Computed values

Formula  Symmetry  System  Method  Remark  Chromium Bader net charge at a total defect charge of 0 [e]  Chromium Bader net charge at a total defect charge of -1 [e]
2H-MoTe2  P6_3/mmc  substitutional chromium on the molybdenum site  r2SCAN+rVV10  this charge state isn't settled  0.87  0.86